DFT results

Ni₂PtAg₃Bi₆ (R3̄, No. 148) by PET-OMat-S (machine-learned potential) => transverse speed of sound in a polycrystal 1.410 km/s, elastic Debye temperature 163.8 K
InAl₂P₂N (Imm2, No. 44) by DFT (PBEsol) => transverse speed of sound in a polycrystal 3.626 km/s, elastic Debye temperature 457.9 K
K₃La₂TbS₆ (C2/m, No. 12) by MACE-MPA-0 (machine-learned potential) => transverse speed of sound in a polycrystal 2.492 km/s, elastic Debye temperature 269.3 K
BaSr2Mg2As4 (C2/m) by DFT (PBEsol) => transverse speed of sound in a polycrystal 2.542 km/s, elastic Debye temperature 280.0 K
Ba₂SrZn₃O₆ (C2, No. 5) by rigid-ion Morse (force field) => transverse speed of sound in a polycrystal 2.291 km/s, elastic Debye temperature 300.9 K
Cd₂Fe₃Si (R3̄m, No. 166) by DFT (PBEsol) => transverse speed of sound in a polycrystal 2.957 km/s, elastic Debye temperature 409.5 K
KRbLaYS₄ (P2/m, No. 10) by HISS => transverse speed of sound in a polycrystal 2.749 km/s, elastic Debye temperature 298.0 K
RbAu₂PSe₄ (I222, No. 23) by HISS+SOC => transverse speed of sound in a polycrystal 1.028 km/s, elastic Debye temperature 110.3 K
Li2TaNbO6 (P1) by MACE-MPA-0 (machine-learned potential) => transverse speed of sound in a polycrystal 2.607 km/s, elastic Debye temperature 369.7 K
ordered InAs₀.₈P₀.₂ (Imm2, No. 44) by MACE-MPA-0 (machine-learned potential) => transverse speed of sound in a polycrystal 2.073 km/s, elastic Debye temperature 225.0 K
AlB4P4Sb (I-4) by DFT (PBEsol) => transverse speed of sound in a polycrystal 5.290 km/s, elastic Debye temperature 717.2 K
NaKAuAs (Ama2) by HSEsol+SOC => transverse speed of sound in a polycrystal 1.163 km/s, elastic Debye temperature 132.5 K
TaNb₂Au₆Ga₃ (Cmmm, No. 65) by MACE-MPA-0 (machine-learned potential) => transverse speed of sound in a polycrystal 1.188 km/s, elastic Debye temperature 155.6 K
ordered RhBiSe₀.₇₅S₀.₂₅ (R3, No. 146) by DFT (PBEsol) => transverse speed of sound in a polycrystal 2.431 km/s, elastic Debye temperature 296.0 K
Sr₂Mg₄Bi₃Sb (Amm2, No. 38) by PBEsol+D3(BJ) => transverse speed of sound in a polycrystal 1.445 km/s, elastic Debye temperature 159.2 K
Cd5ZnTeS3Se2 (Cm) by DFT (PBEsol) => transverse speed of sound in a polycrystal 1.763 km/s, elastic Debye temperature 199.0 K
YTl₂BiSe₂S₂ (P2/m, No. 10) by SevenNet-0 (machine-learned potential) => transverse speed of sound in a polycrystal 1.512 km/s, elastic Debye temperature 164.6 K
SnPb₃S₂Se₂ (Cm, No. 8) by DFT (PBEsol) => transverse speed of sound in a polycrystal 2.022 km/s, elastic Debye temperature 224.6 K
ordered MgSnP₁.₅As₀.₅ (C2, No. 5) by DFT (PBEsol) => transverse speed of sound in a polycrystal 2.582 km/s, elastic Debye temperature 292.3 K
Al₂Si₂O₇ (C2/m, No. 12) by DFT (PBEsol) => transverse speed of sound in a polycrystal 4.823 km/s, elastic Debye temperature 751.9 K
NbMo₅W₂ (P4̄m2, No. 115) by DFT (PBEsol) => transverse speed of sound in a polycrystal 2.890 km/s, elastic Debye temperature 383.7 K
SnPbHf₂O₆ (R3m, No. 160) by DFT (PBEsol) => transverse speed of sound in a polycrystal 2.550 km/s, elastic Debye temperature 350.2 K
HfZrNiS4 (Cm) by DFT (PBEsol) => transverse speed of sound in a polycrystal 2.777 km/s, elastic Debye temperature 348.3 K
BaCaCdAs₂ (Cmc2₁, No. 36) by DFT (PBEsol) => transverse speed of sound in a polycrystal 2.334 km/s, elastic Debye temperature 255.6 K